Formula  Space group  System  Theory  Remark  Result
binding of H2O2 to [WO3(O2)]²⁻ in water to give [WO(O2)2(OH)2]²⁻  -  ligand, in any protonation state: peroxide  r²SCAN-D4/SMD//B3LYP-D4 with 12 explicit outer waters  not checked against measurements, and ωB97M-V/SMD's mean absolute error on binding constants is 1.8 log units  base-10 logarithm of the equilibrium constant at 25 °C 4.3
decomposition of adsorbed Al(N(CH3)2)3Cl to adsorbed Al(N(CH3)2)3 and adsorbed Cl on CoAl(110) terminated by both Al and Co  -  -  RPBE//rev-vdW-DF2  -  energy barrier for the surface reaction from the adsorbed initial state 0.22 eV
amorphous indium gallium zinc oxide with an atomic ratio of In:Ga:Zn = 2:1:1  -  Zn atom (bonded to 4 O at 1.92 to 1.99 Å), defect-free, quenched sample 4  r²SCAN with semicore states  such values missed their lab check; a learned potential made the glass  ⁶⁷Zn quadrupole coupling constant (C_Q) 4.4 MHz
TiO2 in the rutile structure with Zr occupying 2 of the Ti sites in 8 formula units  -  one quasi-random cell, stress-free, space group P1, the ideal rutile cell's axes a ≤ b  LDA  not checked against measurements; the cell is polar, so this may be a frozen ferroelectric's response; undoped rutile TiO2 comes out much too soft; includes local shifts around the defects  ionic polarization P_ion (nominal charges) 5.8 μC/cm²
Si(111), with one H on each top Si atom  -  etch step (*Si)SiBr3 → *SiBr + SiBr2(g) (SiBr2 leaving), 1.15 nm² cell  r²SCAN+rVV10  this method missed its lab check on barriers  kinetic barrier 1.72 eV; reverse barrier from the adsorbed products 0.25 eV; overall barrier including desorption (largest rise from any state to a later one) 1.80 eV
NaCu4Sb2  R-3m  r2SCAN structure  HSE06 + Boltzmann transport with a constant mean free path  not checked against measurements  orbital contribution to the transverse MR ratio (3-axis avg., B·λ = 100 T·nm) 1.4 %; orbital contribution to the transverse MR ratio (3-axis avg., B·λ = 1000 T·nm) 46 %; longitudinal orbital MR (three-axis average, field × mean free path = 100 T nm) 1.3 %; longitudinal orbital MR (three-axis average, field × mean free path = 1000 T nm) 26 %
a-SiO2 with 4.1 OH/nm²  -  reaction O-H* + O-Si(nPr)Cl2* → (O)2Si(nPr)Cl* + HCl (later ligand exchange; following O-H* + Si(nPr)Cl3 → O-Si(nPr)Cl2* + HCl; the grafted Si is bonded to one O of the surface), 1.45 nm² cell  r²SCAN+rVV10  one patch of a glass that a learned potential made  bond distance of the new Si-O bond in the product state 1.66 Å; bond distance of the new H-O bond in the product state 0.97 Å
the reaction AlF* + H* → Al* + HF* on Mo(110)  -  -  harmonic transition-state theory on rev-vdW-DF2  this method missed its lab check on barriers  log10(k_f/s⁻¹) at 200 °C, per site at unit coverages -12.5; log10(k_f/s⁻¹) at 300 °C, per site at unit coverages -7.9; log10(k_f/s⁻¹) at 400 °C, per site at unit coverages -4.6; log10 of the site-normalized backward rate constant in s⁻¹ at unit coverages, 300 °C 12.3
aqueous conversion of [Co(C2H3O2)2(H2O)4] (octahedral, quartet, ligand bound by 2 carboxyl O) to [Co(C2H3O2)2(H2O)3] (octahedral, quartet, ligand bound by 3 carboxyl O)  -  balanced by liquid water; ligand, in any protonation state: acetate  LC-ωPBE-D3(BJ)/SMD//B3LYP-D4 with no outer waters  not checked against measurements  ΔG° at 25 °C -10.0 kJ mol⁻¹
amorphous oxide of Ga and Zn in the atomic ratio 1:2  -  Zn atom (neighbours O at 1.87, 1.89 and 1.97 Å; nearest metal Zn at 2.87 Å; 1.81 Å from the defect) at an O vacancy (charge +1; the missing O was bonded to 1 Ga and 3 Zn; nearest metals Ga at 1.7 Å, Zn at 1.8 Å, Zn at 2.6 Å, Zn at 2.6 Å and Zn at 3.5 Å)  LAK on r²SCAN geometries  a learned potential made the glass; this form is never the stable one in HSE06  s-channel spin population in the atom's projector augmented-wave sphere 0.007 electrons; spin-up minus spin-down p occupancy of the atom's PAW sphere 0.026 electrons; n_d↑ − n_d↓ in the atom's PAW sphere 0.021 electrons
reaction IF5(g) → IF4(g) + F(g)  -  -  CCSD(T)//ωB97X-D3(BJ)  not checked against measurements  0 K bond dissociation energy 3.98 eV
sapphire (aluminum oxide)  -  gold at the aluminum position (Au(Al)), charge +2, no free-carrier scattering, 1e20 defects/cm³  r²SCAN + T-matrix and Boltzmann transport  this method missed its lab check on dopants that give free carriers  average mass-only phonon-defect scattering rate at 2 THz 5.2 ns⁻¹; average mass-only phonon-defect scattering rate at 3 THz 96 ns⁻¹; average mass-only phonon-defect scattering rate at 4 THz 560 ns⁻¹; average mass-only phonon-defect scattering rate at 6 THz 82 ns⁻¹; average mass-only phonon-defect scattering rate at 8 THz 69 ns⁻¹; average mass-only phonon-defect scattering rate at 12 THz 43 ns⁻¹
the gas-phase reaction SiH3OCH(CH2N(CH3)2)(CH3) → CH3N(CH3)CH2C(CH3)O + SiH4  -  -  r²SCAN+rVV10//PBE0-D3(BJ)  the same calculation in ωB97M-V missed its lab check on main-group barriers  one-step enthalpy of activation, 298 K 235.1 kJ mol⁻¹
one Cs atom on free-standing monolayer 1H-MoS2 with one Mo vacancy  -  at the transition state for passing through  r²SCAN+rVV10  -  sheet deformation energy 2.51 eV
gas-phase DEA reaction RhF(NH2) + e⁻ → Rh(NH2) + F⁻  -  -  B2GP-PLYP-D3(BJ)//ωB97X-D3(BJ)  not checked against measurements; a ground state's spin is unsure  thermochemical threshold at 0 K 0.83 eV
amorphous oxide of In and Zn in the atomic ratio 2:1  -  O atom (bonded to 2 In and 2 Zn; 2.78 Å from the defect) at an O vacancy holding two H (charge +2; as one H on metal and a hydroxyl; the missing O was bonded to 2 In and 2 Zn; nearest metals In at 2.0 Å, Zn at 2.1 Å, In at 2.7 Å, Zn at 3.3 Å and Zn at 3.4 Å)  LAK on r²SCAN geometries  such values missed their lab check; a learned potential made the glass  ¹⁷O quadrupole coupling C_Q (eQV_zz/h) -1.87 MHz